First-principles data

bixbyite In2O3 (#206), O_i defect, charge -1, spin 1/2, about C1 symmetry, nucleus: In with 7 O at 2.15 to 2.42 Å, 2.15 Å from the atom with the most spin | r2SCAN on HSE06 geometries (remark: this charge is never the stable one; the isotropic part lacks core polarization) | isotropic part of the ¹¹⁵In hyperfine interaction -119 MHz | ¹¹⁵In anisotropic HF coupling A_aniso (A∥ = A_iso + 2A_aniso) -3.62 MHz
InGaZnO4 (#10), Hf_In-V_In associate, Ga and Zn ordered in rows, charge -1, spin 1/2, on the In site with 6 O at a mean 2.19 Å and the In site with 6 O at a mean 2.19 Å, about C1 symmetry, nucleus: In with 6 O at 2.14 to 2.22 Å, 5.07 Å from the atom with the most spin | r2SCAN on HSE06 geometries (remark: the isotropic part lacks core polarization) | isotropic part of the ¹¹⁵In hyperfine interaction -6.13 MHz | ¹¹⁵In anisotropic HF coupling A_aniso (A∥ = A_iso + 2A_aniso) 0.26 MHz